HSE06 ΔSCF on r2SCAN+rVV10 geometries run on clean (110) surface of GaAs, surface Ga atom (bonded to 3 As, and to O of the adsorbate; 0.3 Å below the adsorbate-free surface's top heavy atom) beside intact adsorbed AlMe2(OiPr), surface coverage 0.74 nm⁻² (remark: its lab check passed, but had no case like this) finished: Ga 2p3/2 core-level shift with respect to the substrate line = 0.04 eV